{"formula": "hexagonal BN", "case": "complex of Si substituting for B and the B vacancy (Si_B–V_B), at the measured lattice, charge -1, spin 1/2, about C1 symmetry, nucleus: B with 3 N at 1.39 to 1.47 Å, 3.89 Å from the atom with the most spin", "xc": "DD-PBE0 on HSE06 geometries", "a_iso(¹¹B) [MHz]": 12.1, "axial part b of the boron-11 hyperfine tensor (where A∥ = a + 2b) [MHz]": 3.55, "¹¹B nuclear quadrupole coupling eQV_zz/h [MHz]": 3.46, "spin density integrated over the atom's Voronoi cell [electrons]": 0.011}
{"formula": "sinoite (Si2N2O)", "case": "complex of B substituting for Si and P substituting for Si (B_Si–P_Si), charge +1, spin 1/2, about C1 symmetry, nucleus: B with 1 O at 1.43 Å and 3 N at 1.54 to 1.66 Å, part of the defect, 1.66 Å from the atom with the most spin", "xc": "HSE", "remark": "not fully relaxed; in a test radical the isotropic part was over 25% off the all-electron value", "a_iso(¹¹B) [MHz]": -15.9, "axial part b of the boron-11 hyperfine tensor (where A∥ = a + 2b) [MHz]": 2.02}
{"formula": "wurtzite GaN", "sg": "P6_3mc, No. 186", "case": "complex of B substituting for Ga and Zn substituting for Ga (B_Ga–Zn_Ga), charge 0, spin 1/2, about C1 symmetry, nucleus: B with 3 N at 1.49 to 1.55 Å, part of the defect, 2.78 Å from the atom with the most spin", "xc": "PBEsol on HSE06 geometries", "a_iso(¹¹B) [MHz]": 0.40, "axial part b of the boron-11 hyperfine tensor (where A∥ = a + 2b) [MHz]": 0.40, "¹¹B nuclear quadrupole coupling eQV_zz/h [MHz]": 3.32, "spin density integrated over the atom's Voronoi cell [electrons]": 0.000}
{"formula": "zincblende GaAs", "sg": "F-43m, No. 216", "case": "complex of B substituting for Ga and O substituting for As (B_Ga–O_As), charge 0, spin 1/2, about C3v symmetry, nucleus: B with 3 As at 2.06 Å, part of the defect and with the most spin", "xc": "DD-PBE0 on HSE06 geometries", "remark": "this charge is never the stable one", "a_iso(¹¹B) [MHz]": 96.9, "axial part b of the boron-11 hyperfine tensor (where A∥ = a + 2b) [MHz]": 28.7, "¹¹B nuclear quadrupole coupling eQV_zz/h [MHz]": 0.39, "spin density integrated over the atom's Voronoi cell [electrons]": 0.536}
{"formula": "tetragonal HfSiO4", "sg": "I4_1/amd, No. 141", "case": "complex of B substituting for Si and N substituting for O (B_Si–N_O), charge +3, spin 1/2, about C1 symmetry, nucleus: B with 4 O at 1.41 to 1.62 Å, part of the defect, 2.82 Å from the atom with the most spin", "xc": "HSE", "remark": "in a test radical the isotropic part was over 25% off the all-electron value", "a_iso(¹¹B) [MHz]": 0.47, "axial part b of the boron-11 hyperfine tensor (where A∥ = a + 2b) [MHz]": 0.96}
{"formula": "periclase (MgO)", "case": "complex of B substituting for Mg and the O vacancy (B_Mg–V_O), charge 0, spin 1/2, about Cs symmetry, nucleus: B with 2 O at 1.50 Å and 3 Mg at 2.48 to 2.51 Å, part of the defect and with the most spin", "xc": "HSE", "remark": "in a test radical the isotropic part was over 25% off the all-electron value", "a_iso(¹¹B) [MHz]": 601, "axial part b of the boron-11 hyperfine tensor (where A∥ = a + 2b) [MHz]": 30.6}